Calculated properties

crystal & symmetry & method & result \\
\hline
triclinic Ba2OHI & P1, No. 1 & DFT-r2SCAN & density 4.715 g/cm³; mean distance to the nearest neighbour 2.755 Å \\
monoclinic SbOBr2I & C2/m, No. 12 & rev-vdW-DF2 & density 4.996 g/cm³; mean distance to the nearest neighbour 2.415 Å; lattice constant a 13.59 Å; lattice constant b 3.886 Å; lattice constant c 11.85 Å; β of the conventional cell 115.6 ° \\